Q: What does r2SCAN+rVV10 give for Pt(MeCp)Me3 adsorbed on Ge(100)-(2×1), with one H on each dimer atom (coverage 0.78 per nm², intact) (remark: not checked against measurements)?
A: The ΔE_ads (negative means binding) is -0.54 eV.

Task: estimate the RPA@PBEsol//r2SCAN+rVV10 result for acetylacetone (enol) adsorbed on α-cristobalite SiO2(101) with 4.9 single silanols per nm² (coverage 0.61 per nm², intact) (remark: the same calculation in CCSD(T)-corrected RPA+rSE missed its lab check).
Answer: ΔE_ads (negative means binding) -0.83 eV

Q: What does rev-vdW-DF2//r2SCAN+rVV10 give for adsorbed Br2 on an unsupported MoS2 monolayer (coverage 0.72 per nm², intact) (remark: not checked against measurements)?
A: The ΔE_ads (negative means binding) is -0.38 eV.

Q: What does rev-vdW-DF2 give for SiMe4 adsorbed on bare TiN(100) (coverage 0.86 per nm², intact) (remark: the same calculation in r2SCAN+rVV10 missed its lab check)?
A: The ΔE_ads (negative means binding) is -0.44 eV.

Q: What does optB88-vdW//rev-vdW-DF2 give for the Hacac/Ru(10-11) adsorption system (Hacac: acetylacetone (enol)) (remark: the same calculation in rev-vdW-DF2 missed its lab check)?
A: The binding energy to the surface (negative if bound) is -2.08 eV and the formation energy relative to CH4(g), H2O(g) and H2(g) is 3.14 eV.

Task: estimate the optB88-vdW//rev-vdW-DF2 result for HF adsorbed on Mo(111) (remark: the same calculation in rev-vdW-DF2 missed its lab check).
Answer: binding energy to the surface (negative if bound) -0.52 eV

Task: estimate the r2SCAN+rVV10//rev-vdW-DF2 result for CH3I/Al3Ta(110) (Al-terminated) (remark: the same calculation in rev-vdW-DF2 missed its lab check).
Answer: binding energy to the surface (negative if bound) -0.49 eV and formation energy relative to CH4(g), HI(g) and H2(g) 0.24 eV

Task: estimate the ωB97M-V//r2SCAN+rVV10 result for NH3 adsorbed on amorphous Si2N2O with 1.7 NH2, 3.4 OH and 3.4 NH per nm² (coverage 0.85 per nm², intact) (remark: not checked against measurements; one small patch, and a learned potential made the glass; the surface is metastable, as it has a lower form).
Answer: ΔE_ads (negative means binding) -0.62 eV

Q: What does r2SCAN+rVV10 give for HCl adsorption on AlN(0001) with F coverage of three quarters relative to the top Al atoms (coverage 1.00 per nm², intact) (remark: not checked against measurements; the slab has an unscreened polarization field; at best metastable, as a reacted form is lower in r2SCAN+rVV10; a bond of the surface opens)?
A: The ΔE_ads (negative means binding) is -1.20 eV.

Q: What does r2SCAN+rVV10 give for H2O on the unpassivated, W-terminated (0001) surface of WC (coverage 1.14 per nm², intact) (remark: this method missed its lab check)?
A: The ΔE_ads (negative means binding) is -0.84 eV.

Q: What does HSE06-D3//r2SCAN+rVV10 give for NH3 on an initially clean TiO2(101) surface, anatase polymorph (coverage 0.86 per nm², intact)?
A: The ΔE_ads (negative means binding) is -1.27 eV.

Q: What does rev-vdW-DF2 give for AlH3(N(CH3)3) on Al3Ti(110), Al termination (remark: this method missed its lab check)?
A: The binding energy to the surface (negative if bound) is -1.46 eV and the formation energy (reference phases: Al(s), CH4(g), NH3(g), H2(g)) is 1.15 eV.